* tantalum niobium nitride (TaNbN2) (P-6m2), (11-20)-oriented surface, d_slab = 7.4 Å: PBE surface energy 2.5 J/m2
* titanium chromium nitride (Ti2CrN3) (Immm), (001)-oriented surface, d_slab = 17.5 Å: PET-OMat-S (machine-learned potential) surface energy 2.4 J/m2
* intermetallic Mg3Lu (Pm-3m), (111)-oriented surface, d_slab = 10.4 Å: PBE (remark: doubtful: it includes the strain energy of another functional's geometry) surface energy 0.8 J/m2
* InBAsBi (R3m), (11-20)-oriented surface, d_slab = 6.2 Å: PBE surface energy 0.4 J/m2